Relaxed structures from a DFT study of a free-standing (112) film of 8 cation layers cut from tetragonal (P42/nmc) HfO2; indexed on a 3.6 × 3.6 × 5.2 Å cell, with 3 NH3 taken up on each face per 36 Å² cell

They can include metastable forms, forms that only their symmetry keeps from distorting, and reference structures, such as a clean host or a free molecule. Many lattices were held, and may come from another functional. Learned potentials proposed many of the starting structures, and made any amorphous part.

A film (18 H, 16 Hf, 6 N and 32 O atoms), relaxed in r2SCAN+rVV10:
72
Lattice="5.0421 0 0 0 7.2123 0 0 0 33.7" pbc="T T F"
H 4.892 5.699 7.004
H 3.201 3.985 7.83
N 0.403 6.085 7.764
H 1.671 3.444 7.939
H 1.214 5.474 7.867
H 2.131 0.247 7.981
H 3.79 0.339 8.09
H 2.86 1.698 8.401
N 2.913 0.663 8.495
N 2.513 3.616 8.479
H 4.93 5.936 8.641
H 0.525 1.715 9.515
O 0.752 1.179 10.276
O 3.878 5.718 10.301
O 1.428 5.791 10.547
Hf 2.61 4.084 10.581
Hf 2.659 0.183 10.716
O 3.367 2.171 11.008
O 0.819 3.633 11.512
Hf 0.092 5.628 12.056
Hf 0.045 1.916 12.23
O 3.882 0.067 12.434
O 1.36 0.278 12.457
O 3.408 4.47 12.49
O 3.852 2.213 13.898
O 0.826 5.087 13.905
O 1.326 2.369 14.014
Hf 2.591 0.529 14.165
Hf 2.611 4.012 14.295
O 3.307 5.95 14.796
O 0.77 0.229 15.215
Hf 0.084 2.161 15.731
Hf 0.093 5.639 15.841
O 3.873 3.829 16.006
O 3.283 1.126 16.08
O 1.352 3.944 16.12
O 3.875 5.995 17.512
O 0.764 1.599 17.555
O 1.354 6.11 17.621
Hf 2.612 4.299 17.788
Hf 2.609 0.565 17.908
O 3.293 2.499 18.419
O 0.784 3.989 18.834
Hf 0.092 5.928 19.33
Hf 0.075 2.193 19.472
O 3.852 0.359 19.627
O 1.337 0.505 19.734
O 3.34 4.865 19.726
O 0.874 5.445 21.14
O 3.882 2.461 21.17
O 1.368 2.658 21.189
Hf 2.567 0.82 21.414
Hf 2.618 4.31 21.567
O 3.308 6.313 22.16
O 0.763 0.546 22.562
Hf 0.145 2.52 22.917
Hf 0.101 5.839 23.032
O 3.953 4.134 23.087
O 1.371 4.193 23.332
N 3.213 1.552 23.499
H 2.778 2.345 23.965
H 3.126 0.771 24.145
H 2.39 4.24 25.046
O 0.119 6.326 25.028
N 0.4 2.097 25.184
H 0.286 1.081 25.31
H 1.269 2.388 25.625
H 0.799 5.958 25.598
H 4.666 2.578 25.65
H 3.678 4.873 25.792
N 2.962 4.151 25.893
H 2.396 4.409 26.696

A film (18 H, 16 Hf, 6 N and 32 O atoms), relaxed in r2SCAN+rVV10:
72
Lattice="5.0421 0 0 0 7.2123 0 0 0 33.6" pbc="T T F"
H 4.886 5.681 6.982
N 0.395 6.077 7.738
H 3.214 3.982 7.813
H 1.214 5.478 7.839
H 1.679 3.455 7.922
H 2.138 0.25 7.961
H 3.797 0.337 8.068
H 2.869 1.698 8.38
N 2.921 0.663 8.475
N 2.524 3.616 8.461
H 4.927 5.925 8.618
H 0.536 1.719 9.497
O 0.763 1.182 10.258
O 3.889 5.72 10.283
O 1.439 5.794 10.529
Hf 2.621 4.086 10.563
Hf 2.67 0.185 10.697
O 3.379 2.173 10.989
O 0.831 3.635 11.495
Hf 0.103 5.63 12.038
Hf 0.056 1.918 12.212
O 3.892 0.069 12.415
O 1.371 0.281 12.439
O 3.42 4.472 12.473
O 3.862 2.214 13.88
O 0.837 5.091 13.888
O 1.337 2.372 13.998
Hf 2.601 0.531 14.147
Hf 2.621 4.016 14.278
O 3.319 5.952 14.778
O 0.783 0.231 15.201
Hf 0.094 2.164 15.713
Hf 0.102 5.642 15.826
O 3.882 3.831 15.988
O 3.294 1.127 16.062
O 1.362 3.948 16.104
O 0.773 1.603 17.537
O 3.882 5.994 17.495
O 1.361 6.111 17.612
Hf 2.622 4.301 17.774
Hf 2.615 0.566 17.887
O 3.302 2.499 18.4
O 0.798 3.99 18.824
Hf 0.099 5.926 19.323
Hf 0.079 2.199 19.453
O 3.857 0.358 19.604
O 1.341 0.515 19.719
O 3.357 4.852 19.712
O 0.898 5.472 21.128
O 3.89 2.449 21.16
O 1.369 2.66 21.185
Hf 2.575 0.811 21.388
Hf 2.623 4.311 21.562
O 3.35 6.307 22.108
O 0.857 0.557 22.613
Hf 0.146 2.544 22.902
Hf 0.099 5.856 23.037
O 3.958 4.149 23.072
O 3.282 1.548 23.341
O 1.366 4.221 23.314
H 3.053 1.011 24.102
H 2.405 4.017 24.982
N 0.397 2.067 25.126
N 0.009 6.323 25.139
H 0.348 1.032 25.22
H 1.272 2.395 25.533
H 4.655 2.479 25.639
H 4.21 6.488 25.683
H 3.735 4.466 25.758
H 0.701 5.955 25.784
N 2.916 3.867 25.861
H 2.366 4.262 26.618

A film (18 H, 16 Hf, 6 N and 32 O atoms), relaxed in r2SCAN+rVV10:
72
Lattice="5.0421 0 0 0 7.2123 0 0 0 33.8" pbc="T T F"
H 4.683 5.736 7.024
H 2.922 4.034 7.818
N 0.19 6.11 7.792
H 0.989 5.483 7.902
H 1.904 0.259 8.008
H 1.42 3.426 7.98
H 3.564 0.353 8.094
H 2.64 1.712 8.41
N 2.694 0.68 8.509
N 2.266 3.654 8.493
H 4.703 5.96 8.662
H 0.269 1.671 9.528
O 0.581 1.242 10.327
O 3.674 5.739 10.31
Hf 2.422 4.109 10.592
O 1.233 5.824 10.603
Hf 2.454 0.23 10.742
O 3.219 2.201 10.966
O 0.723 3.657 11.657
Hf 4.93 5.666 12.085
Hf 4.842 1.981 12.287
O 3.687 0.092 12.42
O 1.169 0.393 12.522
O 3.304 4.404 12.486
O 3.585 2.175 13.916
O 0.691 5.243 13.913
Hf 2.395 0.553 14.216
O 1.069 2.399 14.238
Hf 2.382 4.023 14.266
O 3.181 5.945 14.656
O 0.907 0.256 15.619
O 3.687 3.813 15.832
Hf 4.851 5.775 15.793
Hf 5.002 2.206 16.025
O 3.519 0.759 16.129
O 1.191 4.253 16.218
O 1.323 2.102 17.583
O 4.038 5.594 17.672
Hf 2.554 4.149 17.776
Hf 2.705 0.58 18.008
O 3.87 2.542 17.967
O 1.609 6.099 18.183
O 4.376 0.41 19.143
Hf 0.132 2.331 19.534
O 1.445 3.956 19.563
Hf 0.119 5.802 19.584
O 1.824 1.113 19.888
O 3.971 4.179 19.885
O 4.253 1.949 21.314
O 1.345 5.963 21.278
O 3.869 6.262 21.38
Hf 2.714 4.374 21.513
Hf 2.627 0.689 21.716
O 1.793 2.698 22.145
O 4.338 4.154 22.834
Hf 0.06 6.125 23.058
O 1.281 0.531 23.198
Hf 0.093 2.245 23.209
O 3.882 0.615 23.491
O 1.935 5.114 23.473
H 2.244 4.684 24.272
H 2.854 0.39 25.138
N 0.253 2.704 25.307
N 4.865 5.675 25.291
H 4.921 4.642 25.389
H 3.994 5.999 25.707
H 1.102 2.926 25.817
H 0.612 6.096 25.792
H 1.527 0.867 25.9
N 2.326 0.24 26.008
H 4.641 2.325 25.985
H 2.876 0.613 26.776

A film (18 H, 16 Hf, 6 N and 32 O atoms), relaxed in r2SCAN+rVV10:
72
Lattice="5.0421 0 0 0 7.2123 0 0 0 35.3" pbc="T T F"
H 4.88 5.411 7.003
H 0.792 6.677 7.339
N 0.339 5.87 7.757
H 4.664 6.252 8.392
H 3.366 0.693 8.803
H 3.121 3.993 8.78
H 1.571 4.581 8.842
H 2.389 6.595 8.853
H 1.855 2.967 9.084
N 2.225 3.9 9.249
N 3.043 7.147 9.398
H 4.32 5.596 10.442
O 4.365 4.856 11.065
O 1.316 2.111 11.157
O 3.772 2.202 11.349
Hf 2.583 0.5 11.432
Hf 2.533 3.808 11.558
O 1.788 5.791 11.763
O 4.353 0.049 12.404
Hf 0.055 2.026 12.883
Hf 0.095 5.53 13.048
O 1.769 0.858 13.339
O 1.309 3.692 13.257
O 3.831 3.886 13.283
O 4.359 1.502 14.746
O 1.336 5.82 14.721
O 3.864 5.976 14.849
Hf 2.6 4.141 15.003
Hf 2.586 0.413 15.132
O 1.878 2.352 15.624
O 4.418 3.843 16.055
Hf 0.067 5.774 16.561
Hf 0.058 2.039 16.675
O 1.322 0.228 16.836
O 1.909 4.738 16.912
O 3.845 0.343 16.958
O 1.324 2.395 18.343
O 4.43 5.212 18.389
O 3.844 2.509 18.464
Hf 2.579 0.698 18.625
Hf 2.588 4.176 18.739
O 1.896 6.107 19.244
O 4.4 0.386 19.675
Hf 0.065 2.326 20.168
Hf 0.08 5.809 20.298
O 1.343 3.974 20.451
O 1.838 1.237 20.554
O 3.858 4.13 20.581
O 4.292 1.879 21.962
O 1.309 6.065 22.018
O 3.83 6.259 22.044
Hf 2.616 4.421 22.252
Hf 2.576 0.713 22.418
O 1.832 2.69 22.895
O 4.311 4.16 23.535
Hf 0.011 6.143 23.743
Hf 0.063 2.238 23.869
O 1.251 0.536 23.95
O 3.837 0.629 24.145
O 1.845 5.096 24.236
H 1.799 4.355 24.859
N 0.527 2.805 25.901
N 4.746 6.05 26.051
H 4.373 6.983 26.215
H 4.917 3.357 26.448
H 0.851 2.046 26.495
H 4.093 5.368 26.459
H 0.6 5.961 26.519
H 2.149 3.698 26.905
N 2.866 4.078 27.541
H 3.319 3.269 27.956
H 2.366 4.535 28.297

A film (18 H, 16 Hf, 6 N and 32 O atoms), relaxed in r2SCAN+rVV10:
72
Lattice="5.0421 0 0 0 7.2123 0 0 0 33.8" pbc="T T F"
H 0.218 1.924 7.024
N 4.693 2.182 7.826
H 3.977 1.462 7.927
H 1.805 0.381 8.122
H 2.993 3.758 8.067
H 1.347 3.946 8.092
H 2.328 5.255 8.405
N 2.216 4.239 8.532
O 2.486 0.011 8.689
H 0.223 2.095 8.675
H 4.534 5.567 9.571
H 4.881 3.993 9.752
N 4.446 4.787 10.217
O 1.245 2.146 10.384
O 3.706 2.204 10.629
Hf 2.514 0.499 10.685
Hf 2.472 3.819 10.799
O 1.854 5.792 11.156
O 4.35 0.025 11.555
Hf 5.04 2.028 12.148
Hf 0.049 5.519 12.303
O 1.248 3.68 12.528
O 3.776 3.877 12.546
O 1.742 0.894 12.575
O 4.318 1.472 13.99
O 1.278 5.835 13.982
O 3.805 5.98 14.088
Hf 2.54 4.146 14.245
Hf 2.522 0.41 14.386
O 1.832 2.35 14.884
O 4.367 3.84 15.294
Hf 0.006 5.773 15.809
Hf 0.001 2.04 15.926
O 1.26 0.229 16.095
O 3.78 0.343 16.202
O 1.853 4.742 16.162
O 1.259 2.398 17.596
O 4.373 5.21 17.636
O 3.78 2.511 17.702
Hf 2.521 0.7 17.872
Hf 2.527 4.179 17.989
O 1.844 6.112 18.503
O 4.354 0.39 18.913
Hf 0 2.33 19.412
Hf 0.018 5.807 19.553
O 1.282 3.973 19.709
O 1.796 1.268 19.809
O 3.798 4.118 19.817
O 4.263 1.845 21.223
O 1.252 6.076 21.253
O 3.767 6.272 21.269
Hf 2.567 4.434 21.495
Hf 2.517 0.712 21.65
O 1.827 2.716 22.241
O 4.372 4.16 22.64
Hf 4.989 6.134 22.999
Hf 5.033 2.241 23.113
O 1.182 0.536 23.169
O 3.764 0.596 23.416
N 1.922 5.167 23.581
H 2.357 5.961 24.047
H 2.012 4.387 24.228
H 2.74 0.644 25.126
O 5.004 2.729 25.109
N 4.733 5.711 25.266
H 4.844 4.696 25.393
H 4.323 2.356 25.675
H 3.864 6.005 25.706
H 0.468 6.192 25.732
H 1.452 1.278 25.872
N 2.168 0.557 25.974
H 2.735 0.816 26.776
